Relaxed structures from a DFT study of a neutral Ga atom on In's site in clean InAs(001)-β2(2×4)

They can include metastable forms and reference structures, such as a clean host or a free molecule. Learned potentials proposed many of the starting structures, and made any amorphous part.

A slab (As88GaH24In75), relaxed in r2SCAN+rVV10 with the first 56 atoms held:
188
Lattice="17.2042 0 0 0 17.2042 0 0 0 27.5" pbc="T T F"
H 0.987 0 6
H 3.314 0 6
H 7.615 0 6
H 9.589 0 6
H 11.916 0 6
H 16.217 0 6
H 3.314 4.301 6
H 5.288 4.301 6
H 7.615 4.301 6
H 11.916 4.301 6
H 13.89 4.301 6
H 16.217 4.301 6
H 0.987 8.602 6
H 3.314 8.602 6
H 7.615 8.602 6
H 9.589 8.602 6
H 11.916 8.602 6
H 16.217 8.602 6
H 3.314 12.903 6
H 5.288 12.903 6
H 7.615 12.903 6
H 11.916 12.903 6
H 13.89 12.903 6
H 16.217 12.903 6
As 2.15 0 6.994
As 6.452 0 6.994
As 10.753 0 6.994
As 15.054 0 6.994
As 2.15 4.301 6.994
As 6.452 4.301 6.994
As 10.753 4.301 6.994
As 15.054 4.301 6.994
As 2.15 8.602 6.994
As 6.452 8.602 6.994
As 10.753 8.602 6.994
As 15.054 8.602 6.994
As 2.15 12.903 6.994
As 6.452 12.903 6.994
As 10.753 12.903 6.994
As 15.054 12.903 6.994
In 2.15 2.15 8.514
In 6.452 2.15 8.514
In 10.753 2.15 8.514
In 15.054 2.15 8.514
In 2.15 6.452 8.514
In 6.452 6.452 8.514
In 10.753 6.452 8.514
In 15.054 6.452 8.514
In 2.15 10.753 8.514
In 6.452 10.753 8.514
In 10.753 10.753 8.514
In 15.054 10.753 8.514
In 2.15 15.054 8.514
In 6.452 15.054 8.514
In 10.753 15.054 8.514
In 15.054 15.054 8.514
As 4.318 2.099 10.048
As 12.927 2.098 10.044
As 0.021 2.173 10.046
As 0.023 6.424 10.027
As 8.622 6.418 10.023
As 4.325 6.502 10.023
As 12.924 6.507 10.026
As 4.317 10.705 10.048
As 12.927 10.702 10.041
As 0.022 10.775 10.042
As 8.631 10.782 10.049
As 0.021 15.023 10.032
As 8.623 15.021 10.028
As 4.324 15.103 10.024
As 12.925 15.11 10.029
As 8.633 2.183 10.054
In 4.356 4.315 11.491
In 12.973 4.311 11.484
In 0.063 8.591 11.543
In 8.673 8.584 11.532
In 4.347 12.919 11.496
In 12.974 12.912 11.483
In 0.058 17.192 11.55
In 8.68 17.189 11.538
In 0.113 4.309 11.577
In 8.748 4.321 11.593
In 4.418 8.586 11.62
In 13.033 8.596 11.626
In 0.109 12.903 11.58
In 8.742 12.917 11.59
In 4.414 17.186 11.624
In 13.038 17.198 11.632
As 6.524 4.302 13.002
As 15.117 4.343 13.021
As 6.518 12.9 13.001
As 15.114 12.916 13.028
As 2.252 4.339 13.072
As 10.898 4.365 13.09
As 2.223 8.552 13.089
As 6.567 8.6 13.122
As 10.825 8.556 13.08
As 15.172 8.572 13.141
As 2.243 12.948 13.08
As 10.894 12.948 13.084
As 2.218 17.148 13.096
As 6.567 17.202 13.121
As 10.833 17.162 13.094
As 15.17 17.173 13.158
In 2.281 2.16 14.517
In 10.808 2.175 14.516
In 2.274 10.764 14.516
In 10.8 10.76 14.514
In 6.538 2.195 14.575
In 15.143 2.213 14.553
In 6.542 6.406 14.577
In 6.529 10.796 14.578
In 15.125 10.787 14.572
In 6.532 15.005 14.571
In 2.163 6.424 14.686
In 15.129 6.408 14.668
In 10.953 6.456 14.712
In 2.14 15.027 14.709
In 10.932 15.038 14.698
In 15.141 14.984 14.661
As 0.142 2.203 15.993
As 12.947 2.235 15.998
As 12.921 10.7 16.026
As 0.135 10.794 15.994
As 4.392 2.219 16.084
As 8.691 2.236 16.073
As 4.389 6.376 16.099
As 8.705 6.369 16.088
As 4.382 10.822 16.087
As 8.684 10.843 16.071
As 4.381 14.976 16.098
As 8.691 14.974 16.085
As 0.023 6.383 16.275
As 13.079 6.545 16.346
As 0.002 14.991 16.315
As 13.069 15.012 16.3
In 8.721 0.006 17.443
In 8.753 8.612 17.437
In 4.353 -0.001 17.468
In 4.343 8.603 17.472
In 16.969 8.709 17.542
Ga 13.217 8.781 17.516
In 16.996 0.141 17.574
In 13.286 0.164 17.575
In 13.2 4.213 17.741
In 4.459 4.293 17.737
In 8.641 4.298 17.735
In 13.165 12.718 17.728
In 4.44 12.897 17.741
In 8.625 12.907 17.735
In 17.119 4.146 17.759
In 17.074 12.718 17.771
As 11.057 8.638 18.817
As 2.112 0.009 18.912
As 6.545 0.004 18.873
As 10.96 0.024 18.891
As 2.086 8.614 18.915
As 6.56 8.607 18.852
As 10.867 4.29 19.243
As 14.979 9.361 19.158
As 10.85 12.908 19.243
As 15.144 0.893 19.315
As 2.249 4.285 19.269
As 15.091 11.859 19.349
As 2.224 12.881 19.271
As 15.147 3.389 19.37
As 6.554 4.289 19.41
As 6.539 12.895 19.411
In 10.264 6.635 20.305
In 2.905 1.988 20.412
In 10.192 2.003 20.404
In 2.9 6.607 20.374
In 2.908 10.589 20.411
In 10.239 10.591 20.351
In 2.887 15.2 20.379
In 10.2 15.219 20.367
In 6.549 1.883 20.71
In 6.574 6.709 20.673
In 6.567 10.482 20.692
In 6.549 15.309 20.692
As 8.697 7.35 22.232
As 4.468 1.222 22.32
As 8.634 1.233 22.317
As 4.488 7.342 22.281
As 4.49 9.823 22.305
As 8.681 9.832 22.261
As 4.46 15.944 22.296
As 8.641 15.955 22.295

A slab (As88GaH24In75), relaxed in r2SCAN+rVV10 with the first 56 atoms held:
188
Lattice="17.2042 0 0 0 17.2042 0 0 0 27.5" pbc="T T F"
H 0.987 0 6
H 3.314 0 6
H 7.615 0 6
H 9.589 0 6
H 11.916 0 6
H 16.217 0 6
H 3.314 4.301 6
H 5.288 4.301 6
H 7.615 4.301 6
H 11.916 4.301 6
H 13.89 4.301 6
H 16.217 4.301 6
H 0.987 8.602 6
H 3.314 8.602 6
H 7.615 8.602 6
H 9.589 8.602 6
H 11.916 8.602 6
H 16.217 8.602 6
H 3.314 12.903 6
H 5.288 12.903 6
H 7.615 12.903 6
H 11.916 12.903 6
H 13.89 12.903 6
H 16.217 12.903 6
As 2.15 0 6.994
As 6.452 0 6.994
As 10.753 0 6.994
As 15.054 0 6.994
As 2.15 4.301 6.994
As 6.452 4.301 6.994
As 10.753 4.301 6.994
As 15.054 4.301 6.994
As 2.15 8.602 6.994
As 6.452 8.602 6.994
As 10.753 8.602 6.994
As 15.054 8.602 6.994
As 2.15 12.903 6.994
As 6.452 12.903 6.994
As 10.753 12.903 6.994
As 15.054 12.903 6.994
In 2.15 2.15 8.514
In 6.452 2.15 8.514
In 10.753 2.15 8.514
In 15.054 2.15 8.514
In 2.15 6.452 8.514
In 6.452 6.452 8.514
In 10.753 6.452 8.514
In 15.054 6.452 8.514
In 2.15 10.753 8.514
In 6.452 10.753 8.514
In 10.753 10.753 8.514
In 15.054 10.753 8.514
In 2.15 15.054 8.514
In 6.452 15.054 8.514
In 10.753 15.054 8.514
In 15.054 15.054 8.514
As 4.317 2.101 10.048
As 12.927 2.095 10.042
As 0.022 2.17 10.043
As 0.023 6.428 10.028
As 8.622 6.42 10.024
As 4.325 6.505 10.022
As 12.925 6.511 10.027
As 4.317 10.709 10.047
As 12.927 10.699 10.044
As 0.021 10.772 10.046
As 0.021 15.033 10.033
As 8.624 15.02 10.028
As 4.324 15.105 10.023
As 12.925 15.111 10.029
As 8.632 2.174 10.05
As 8.634 10.774 10.054
In 4.35 4.318 11.49
In 12.97 4.309 11.475
In 8.687 8.578 11.547
In 4.349 12.923 11.497
In 12.975 12.912 11.481
In 8.681 17.185 11.544
In 0.122 4.306 11.566
In 8.736 4.314 11.579
In 0.053 8.59 11.557
In 4.421 8.591 11.618
In 13.036 8.595 11.635
In 0.122 12.909 11.57
In 8.745 12.914 11.586
In 0.049 17.199 11.56
In 4.412 17.188 11.622
In 13.037 17.197 11.635
As 6.519 4.294 12.996
As 15.124 4.331 12.998
As 6.522 12.897 12.998
As 15.127 12.935 13.01
As 10.885 4.346 13.067
As 2.25 4.351 13.074
As 10.839 8.536 13.108
As 2.225 8.565 13.088
As 6.57 8.597 13.122
As 10.894 12.943 13.081
As 2.248 12.96 13.083
As 2.216 17.157 13.097
As 6.564 17.194 13.121
As 10.834 17.157 13.102
As 15.164 8.565 13.168
As 15.16 17.19 13.174
In 2.273 2.17 14.514
In 10.797 2.174 14.516
In 2.286 10.775 14.519
In 10.812 10.758 14.519
In 6.526 2.189 14.572
In 15.125 2.234 14.572
In 6.539 6.397 14.567
In 6.541 10.795 14.577
In 15.144 10.814 14.555
In 6.533 14.997 14.573
In 2.16 6.441 14.686
In 10.952 6.406 14.715
In 15.133 6.367 14.666
In 2.141 15.04 14.712
In 10.935 15.029 14.701
In 15.144 14.989 14.661
As 0.136 2.242 15.994
As 12.919 2.284 16.026
As 0.145 10.84 15.993
As 12.95 10.764 16.002
As 4.381 2.215 16.083
As 8.679 2.22 16.068
As 4.389 6.374 16.094
As 8.698 6.357 16.081
As 4.396 10.823 16.088
As 8.694 10.831 16.076
As 4.383 14.972 16.102
As 8.692 14.952 16.087
As 13.08 6.303 16.346
As 0.023 6.441 16.277
As 0.003 15.039 16.317
As 13.073 15.024 16.301
In 8.73 8.595 17.436
In 8.713 17.192 17.436
In 4.364 8.6 17.467
In 4.343 17.2 17.47
In 13.274 0.18 17.565
In 16.974 0.193 17.584
Ga 13.157 4.124 17.646
In 13.311 8.691 17.581
In 17.016 8.772 17.566
In 17.08 4.202 17.737
In 4.448 4.291 17.731
In 8.659 4.285 17.724
In 13.18 12.739 17.746
In 4.461 12.894 17.747
In 8.634 12.889 17.747
In 17.109 12.772 17.77
As 2.097 0.011 18.915
As 2.124 8.612 18.912
As 6.557 8.597 18.869
As 10.977 8.609 18.872
As 6.54 17.202 18.87
As 10.958 17.185 18.872
As 10.959 4.262 19.14
As 14.981 3.494 19.224
As 15.102 0.997 19.296
As 2.224 4.284 19.261
As 15.16 9.473 19.316
As 2.247 12.885 19.277
As 10.851 12.874 19.27
As 6.557 4.282 19.392
As 15.14 11.967 19.377
As 6.551 12.884 19.429
In 10.235 2.004 20.339
In 10.26 6.554 20.303
In 2.908 1.992 20.404
In 2.898 6.595 20.375
In 2.921 10.588 20.414
In 10.202 10.57 20.401
In 2.893 15.207 20.381
In 10.204 15.194 20.375
In 6.562 1.888 20.698
In 6.566 6.684 20.676
In 6.572 10.467 20.717
In 6.559 15.309 20.696
As 8.688 7.276 22.241
As 4.482 1.231 22.309
As 8.672 1.265 22.271
As 4.481 7.332 22.286
As 4.487 9.813 22.318
As 8.66 9.759 22.307
As 4.468 15.954 22.293
As 8.653 15.987 22.287

A slab (As88GaH24In75), relaxed in r2SCAN+rVV10 with the first 56 atoms held:
188
Lattice="17.2042 0 0 0 17.2042 0 0 0 27.5" pbc="T T F"
H 0.987 0 6
H 3.314 0 6
H 7.615 0 6
H 9.589 0 6
H 11.916 0 6
H 16.217 0 6
H 3.314 4.301 6
H 5.288 4.301 6
H 7.615 4.301 6
H 11.916 4.301 6
H 13.89 4.301 6
H 16.217 4.301 6
H 0.987 8.602 6
H 3.314 8.602 6
H 7.615 8.602 6
H 9.589 8.602 6
H 11.916 8.602 6
H 16.217 8.602 6
H 3.314 12.903 6
H 5.288 12.903 6
H 7.615 12.903 6
H 11.916 12.903 6
H 13.89 12.903 6
H 16.217 12.903 6
As 2.15 0 6.994
As 6.452 0 6.994
As 10.753 0 6.994
As 15.054 0 6.994
As 2.15 4.301 6.994
As 6.452 4.301 6.994
As 10.753 4.301 6.994
As 15.054 4.301 6.994
As 2.15 8.602 6.994
As 6.452 8.602 6.994
As 10.753 8.602 6.994
As 15.054 8.602 6.994
As 2.15 12.903 6.994
As 6.452 12.903 6.994
As 10.753 12.903 6.994
As 15.054 12.903 6.994
In 2.15 2.15 8.514
In 6.452 2.15 8.514
In 10.753 2.15 8.514
In 15.054 2.15 8.514
In 2.15 6.452 8.514
In 6.452 6.452 8.514
In 10.753 6.452 8.514
In 15.054 6.452 8.514
In 2.15 10.753 8.514
In 6.452 10.753 8.514
In 10.753 10.753 8.514
In 15.054 10.753 8.514
In 2.15 15.054 8.514
In 6.452 15.054 8.514
In 10.753 15.054 8.514
In 15.054 15.054 8.514
As 12.926 2.096 10.041
As 0.022 2.17 10.041
As 0.023 6.426 10.026
As 8.622 6.418 10.021
As 4.325 6.503 10.021
As 12.924 6.509 10.025
As 12.927 10.699 10.041
As 0.022 10.774 10.041
As 0.022 15.027 10.026
As 8.621 15.02 10.023
As 4.325 15.105 10.023
As 12.924 15.111 10.025
As 4.324 2.122 10.059
As 8.626 2.193 10.059
As 4.323 10.69 10.057
As 8.627 10.763 10.059
In 4.373 4.339 11.519
In 12.971 4.311 11.475
In 0.058 8.592 11.545
In 4.353 12.915 11.488
In 12.971 12.912 11.477
In 0.058 17.193 11.546
In 8.675 17.19 11.529
In 0.121 4.306 11.564
In 8.722 4.333 11.604
In 4.435 8.569 11.639
In 8.658 8.564 11.557
In 13.035 8.596 11.628
In 0.121 12.908 11.567
In 8.74 12.911 11.577
In 4.419 17.195 11.614
In 13.035 17.197 11.629
As 15.124 4.329 12.998
As 6.522 12.879 12.994
As 15.124 12.934 13.001
As 6.568 0.013 13.116
As 2.249 4.347 13.071
As 10.888 4.345 13.07
As 6.525 4.416 13.075
As 2.222 8.558 13.084
As 10.827 8.556 13.084
As 10.888 12.949 13.071
As 2.25 12.952 13.071
As 2.221 17.155 13.084
As 10.827 17.153 13.084
As 6.566 8.484 13.188
As 15.17 8.576 13.15
As 15.17 17.174 13.15
In 2.278 2.164 14.507
In 10.799 2.162 14.506
In 15.139 2.211 14.546
Ga 6.54 6.405 14.549
In 2.279 10.769 14.509
In 10.798 10.768 14.509
In 15.139 10.816 14.548
In 6.538 2.228 14.56
In 15.141 6.384 14.646
In 6.537 10.756 14.56
In 6.538 15 14.555
In 2.191 6.434 14.683
In 10.889 6.432 14.683
In 2.146 15.034 14.692
In 10.933 15.033 14.691
In 15.141 14.986 14.651
As 0.138 2.22 15.982
As 12.938 2.199 15.985
As 4.507 6.378 15.985
As 8.574 6.366 15.984
As 0.139 10.824 15.984
As 12.938 10.802 15.987
As 4.392 2.215 16.066
As 8.686 2.227 16.064
As 4.394 10.824 16.069
As 8.683 10.835 16.066
As 4.387 14.974 16.08
As 8.692 14.963 16.078
As 0.031 6.413 16.272
As 13.049 6.416 16.273
As 0.009 15.015 16.291
As 13.07 15.018 16.292
In 4.392 8.579 17.409
In 8.69 8.58 17.394
In 4.36 17.201 17.449
In 8.722 17.2 17.433
In 13.291 0.149 17.574
In 16.998 0.157 17.559
In 13.285 8.742 17.566
In 17.004 8.751 17.551
In 13.174 4.159 17.733
In 17.112 4.166 17.744
In 4.484 4.319 17.675
In 8.601 4.319 17.685
In 13.178 12.753 17.744
In 4.456 12.897 17.723
In 8.627 12.897 17.732
In 17.108 12.76 17.755
As 2.144 8.595 18.847
As 10.932 8.595 18.843
As 2.116 0.009 18.889
As 6.545 0.001 18.862
As 10.96 0.008 18.885
As 6.545 8.608 18.866
As 2.268 4.297 19.207
As 10.819 4.296 19.211
As 15.149 0.893 19.308
As 15.149 9.474 19.302
As 2.245 12.885 19.253
As 10.842 12.885 19.256
As 15.14 3.388 19.361
As 6.539 4.295 19.392
As 15.14 11.968 19.368
As 6.539 12.894 19.409
In 2.899 6.601 20.347
In 10.185 6.601 20.348
In 2.918 2.001 20.365
In 10.166 2 20.366
In 2.916 10.575 20.363
In 10.168 10.575 20.363
In 2.888 15.206 20.366
In 10.195 15.206 20.366
In 6.544 1.889 20.691
In 6.544 6.701 20.679
In 6.543 10.488 20.705
In 6.543 15.31 20.686
As 4.459 1.237 22.294
As 8.627 1.236 22.297
As 4.452 7.341 22.278
As 8.634 7.341 22.281
As 4.453 9.821 22.298
As 8.632 9.822 22.3
As 4.453 15.96 22.284
As 8.632 15.959 22.286

A slab (As88GaH24In75), relaxed in r2SCAN+rVV10 with the first 56 atoms held:
188
Lattice="17.2042 0 0 0 17.2042 0 0 0 27.5" pbc="T T F"
H 0.987 0 6
H 3.314 0 6
H 7.615 0 6
H 9.589 0 6
H 11.916 0 6
H 16.217 0 6
H 3.314 4.301 6
H 5.288 4.301 6
H 7.615 4.301 6
H 11.916 4.301 6
H 13.89 4.301 6
H 16.217 4.301 6
H 0.987 8.602 6
H 3.314 8.602 6
H 7.615 8.602 6
H 9.589 8.602 6
H 11.916 8.602 6
H 16.217 8.602 6
H 3.314 12.903 6
H 5.288 12.903 6
H 7.615 12.903 6
H 11.916 12.903 6
H 13.89 12.903 6
H 16.217 12.903 6
As 2.15 0 6.994
As 6.452 0 6.994
As 10.753 0 6.994
As 15.054 0 6.994
As 2.15 4.301 6.994
As 6.452 4.301 6.994
As 10.753 4.301 6.994
As 15.054 4.301 6.994
As 2.15 8.602 6.994
As 6.452 8.602 6.994
As 10.753 8.602 6.994
As 15.054 8.602 6.994
As 2.15 12.903 6.994
As 6.452 12.903 6.994
As 10.753 12.903 6.994
As 15.054 12.903 6.994
In 2.15 2.15 8.514
In 6.452 2.15 8.514
In 10.753 2.15 8.514
In 15.054 2.15 8.514
In 2.15 6.452 8.514
In 6.452 6.452 8.514
In 10.753 6.452 8.514
In 15.054 6.452 8.514
In 2.15 10.753 8.514
In 6.452 10.753 8.514
In 10.753 10.753 8.514
In 15.054 10.753 8.514
In 2.15 15.054 8.514
In 6.452 15.054 8.514
In 10.753 15.054 8.514
In 15.054 15.054 8.514
As 4.318 2.102 10.047
As 0.023 2.168 10.04
As 0.023 6.426 10.025
As 8.623 6.418 10.022
As 4.325 6.503 10.021
As 12.924 6.509 10.024
As 4.318 10.706 10.047
As 0.022 10.775 10.04
As 0.023 15.028 10.026
As 8.622 15.02 10.023
As 4.324 15.105 10.022
As 12.923 15.111 10.027
As 12.922 2.113 10.052
As 8.637 2.189 10.058
As 12.921 10.685 10.051
As 8.637 10.761 10.059
In 4.356 4.319 11.491
In 12.954 4.328 11.501
In 0.059 8.593 11.543
In 4.351 12.921 11.494
In 12.968 12.907 11.475
In 0.058 17.192 11.547
In 8.679 17.188 11.531
In 13.033 -0.001 11.626
In 0.122 4.305 11.562
In 8.758 4.33 11.6
In 4.42 8.587 11.618
In 8.696 8.564 11.559
In 13.018 8.578 11.65
In 0.12 12.909 11.568
In 8.741 12.911 11.577
In 4.416 17.188 11.62
As 6.526 4.298 12.995
As 15.125 4.326 12.994
As 6.523 12.899 12.994
As 15.122 12.936 13
As 2.25 4.346 13.069
As 10.888 4.452 13.139
As 2.222 8.557 13.085
As 6.57 8.6 13.119
As 15.17 8.578 13.144
As 10.887 12.928 13.073
As 2.247 12.953 13.075
As 2.219 17.154 13.089
As 6.569 17.199 13.116
As 10.827 17.173 13.088
As 15.168 17.172 13.149
As 10.831 8.448 13.159
In 2.278 2.164 14.51
In 10.794 2.202 14.498
In 15.139 2.21 14.543
In 10.795 10.729 14.504
In 2.28 10.769 14.512
In 15.139 10.816 14.544
In 6.535 2.192 14.568
In 6.578 6.402 14.565
In 15.099 6.386 14.63
In 6.538 10.797 14.573
In 6.537 15.002 14.566
In 2.15 6.432 14.685
Ga 10.903 6.427 14.651
In 2.143 15.034 14.7
In 10.932 15.031 14.685
In 15.141 14.987 14.653
As 0.137 2.22 15.983
As 12.932 2.188 15.971
As 8.813 6.37 15.995
As 0.138 10.821 15.984
As 12.933 10.812 15.975
As 4.389 2.218 16.074
As 8.687 2.23 16.066
As 4.403 6.373 16.073
As 4.391 10.822 16.078
As 8.69 10.833 16.072
As 4.384 14.975 16.089
As 8.696 14.964 16.079
As 12.932 6.417 16.16
As 17.19 6.411 16.263
As 0.004 15.015 16.302
As 13.068 15.016 16.293
In 8.728 -0.001 17.433
In 8.759 8.583 17.408
In 4.352 -0.002 17.457
In 4.363 8.595 17.451
In 13.257 8.718 17.509
In 16.999 8.745 17.545
In 13.283 0.15 17.573
In 16.992 0.163 17.567
In 13.148 4.183 17.677
In 17.101 4.17 17.739
In 4.456 4.298 17.719
In 8.665 4.319 17.693
In 13.176 12.749 17.744
In 4.45 12.897 17.731
In 8.636 12.899 17.734
In 17.095 12.752 17.759
As 6.571 8.58 18.832
As 2.109 0.01 18.901
As 10.959 0.01 18.89
As 2.115 8.608 18.886
As 10.969 8.613 18.892
As 6.547 17.2 18.857
As 2.24 4.287 19.244
As 10.853 4.29 19.248
As 15.134 0.924 19.3
As 15.107 3.422 19.327
As 15.117 9.434 19.266
As 2.236 12.888 19.261
As 10.847 12.889 19.262
As 6.566 4.297 19.371
As 15.128 11.931 19.36
As 6.544 12.889 19.404
In 2.902 1.995 20.392
In 10.186 1.995 20.391
In 2.892 6.6 20.358
In 10.197 6.603 20.361
In 2.905 10.587 20.389
In 10.189 10.591 20.399
In 2.89 15.207 20.372
In 10.195 15.208 20.37
In 6.556 1.889 20.678
In 6.555 6.697 20.67
In 6.562 10.465 20.671
In 6.549 15.308 20.685
As 4.475 1.236 22.294
As 8.627 1.23 22.302
As 4.467 7.338 22.271
As 8.637 7.341 22.285
As 4.482 9.819 22.285
As 8.628 9.823 22.306
As 4.462 15.958 22.286
As 8.635 15.953 22.294

A slab (As88GaH24In75), relaxed in r2SCAN+rVV10 with the first 56 atoms held:
188
Lattice="17.2042 0 0 0 17.2042 0 0 0 27.5" pbc="T T F"
H 0.987 0 6
H 3.314 0 6
H 7.615 0 6
H 9.589 0 6
H 11.916 0 6
H 16.217 0 6
H 3.314 4.301 6
H 5.288 4.301 6
H 7.615 4.301 6
H 11.916 4.301 6
H 13.89 4.301 6
H 16.217 4.301 6
H 0.987 8.602 6
H 3.314 8.602 6
H 7.615 8.602 6
H 9.589 8.602 6
H 11.916 8.602 6
H 16.217 8.602 6
H 3.314 12.903 6
H 5.288 12.903 6
H 7.615 12.903 6
H 11.916 12.903 6
H 13.89 12.903 6
H 16.217 12.903 6
As 2.15 0 6.994
As 6.452 0 6.994
As 10.753 0 6.994
As 15.054 0 6.994
As 2.15 4.301 6.994
As 6.452 4.301 6.994
As 10.753 4.301 6.994
As 15.054 4.301 6.994
As 2.15 8.602 6.994
As 6.452 8.602 6.994
As 10.753 8.602 6.994
As 15.054 8.602 6.994
As 2.15 12.903 6.994
As 6.452 12.903 6.994
As 10.753 12.903 6.994
As 15.054 12.903 6.994
In 2.15 2.15 8.514
In 6.452 2.15 8.514
In 10.753 2.15 8.514
In 15.054 2.15 8.514
In 2.15 6.452 8.514
In 6.452 6.452 8.514
In 10.753 6.452 8.514
In 15.054 6.452 8.514
In 2.15 10.753 8.514
In 6.452 10.753 8.514
In 10.753 10.753 8.514
In 15.054 10.753 8.514
In 2.15 15.054 8.514
In 6.452 15.054 8.514
In 10.753 15.054 8.514
In 15.054 15.054 8.514
As 4.318 2.102 10.047
As 12.926 2.098 10.04
As 0.022 2.172 10.04
As 8.631 2.178 10.048
As 0.023 6.426 10.026
As 8.618 6.437 10.033
As 4.33 6.517 10.032
As 12.924 6.509 10.025
As 4.318 10.704 10.045
As 12.926 10.699 10.04
As 0.022 10.773 10.04
As 8.631 10.779 10.046
As 0.023 15.028 10.026
As 8.617 15.005 10.033
As 4.331 15.084 10.034
As 12.924 15.111 10.025
In 4.353 4.323 11.488
In 12.971 4.311 11.477
In 0.059 8.592 11.547
In 4.374 12.899 11.519
In 12.97 12.912 11.476
In 0.058 17.195 11.546
In 8.675 17.18 11.53
In 0.12 4.306 11.566
In 8.739 4.321 11.576
In 4.435 8.604 11.639
In 8.658 8.603 11.558
In 13.034 8.596 11.628
In 0.121 12.907 11.565
In 8.721 12.899 11.604
In 4.419 17.182 11.613
In 13.035 17.198 11.628
As 6.523 4.318 12.994
As 15.124 4.331 13
As 15.124 12.934 13
As 2.249 4.349 13.07
As 10.888 4.347 13.069
As 2.223 8.553 13.085
As 10.827 8.552 13.086
As 15.169 8.572 13.15
As 6.525 12.781 13.074
As 10.887 12.95 13.07
As 2.249 12.952 13.071
As 2.221 17.158 13.084
As 6.567 17.182 13.116
As 10.827 17.156 13.084
As 15.169 17.176 13.149
As 6.565 8.71 13.187
In 2.277 2.166 14.508
In 10.8 2.165 14.507
In 15.139 2.213 14.547
In 2.316 10.767 14.505
In 10.762 10.767 14.504
In 15.139 10.814 14.544
In 6.537 2.195 14.559
In 6.538 6.439 14.557
Ga 6.539 10.79 14.552
In 6.539 14.967 14.557
In 15.141 14.989 14.648
In 2.151 6.432 14.691
In 10.929 6.43 14.69
In 15.141 6.384 14.651
In 2.149 15.036 14.689
In 10.93 15.034 14.687
As 0.138 2.22 15.984
As 12.938 2.199 15.986
As 0.158 10.82 15.972
As 4.515 10.817 15.972
As 8.564 10.83 15.971
As 12.919 10.8 15.974
As 4.392 2.22 16.067
As 8.684 2.232 16.065
As 4.39 6.37 16.081
As 8.689 6.36 16.078
As 4.388 14.979 16.078
As 8.691 14.968 16.076
As 0.011 6.411 16.289
As 13.068 6.414 16.29
As 0.011 15.016 16.287
As 13.068 15.018 16.287
In 4.358 0.001 17.449
In 8.722 0.001 17.433
In 4.391 8.622 17.408
In 8.691 8.622 17.392
In 13.289 0.146 17.572
In 16.999 0.154 17.559
In 13.282 8.753 17.565
In 17.006 8.76 17.551
In 13.179 4.151 17.743
In 4.455 4.292 17.724
In 8.628 4.292 17.732
In 13.177 12.749 17.731
In 17.109 12.756 17.742
In 4.482 12.87 17.677
In 8.601 12.871 17.686
In 17.105 4.157 17.754
As 2.145 8.63 18.847
As 10.929 8.63 18.843
As 2.116 0.011 18.89
As 6.544 -0.001 18.859
As 10.958 0.011 18.885
As 6.546 8.597 18.863
As 2.267 12.874 19.208
As 10.82 12.873 19.211
As 15.148 0.88 19.308
As 2.243 4.284 19.252
As 10.844 4.285 19.254
As 15.148 9.481 19.295
As 15.139 3.375 19.369
As 6.54 4.281 19.408
As 15.14 11.978 19.356
As 6.54 12.882 19.392
In 2.9 6.617 20.331
In 10.178 6.617 20.329
In 2.902 15.192 20.336
In 10.178 15.192 20.334
In 2.9 1.987 20.4
In 10.181 1.987 20.4
In 2.914 10.592 20.381
In 10.167 10.592 20.38
In 6.543 1.871 20.704
In 6.542 6.697 20.684
In 6.542 10.48 20.697
In 6.542 15.297 20.672
As 4.459 1.207 22.307
As 8.625 1.205 22.309
As 4.445 7.344 22.273
As 8.638 7.344 22.276
As 4.458 9.825 22.303
As 8.625 9.826 22.305
As 4.451 15.93 22.274
As 8.634 15.927 22.276
